According to r2SCAN meta-GGA, the (110) surface of KCuMnSe3 [P21/m] has a surface energy γ of 0.32 J/m².

According to r²SCAN+rVV10, the (10-11) surface of CdZn4Te5 [P3m1] (remark: may be polar) has a surface energy γ of 0.46 J/m².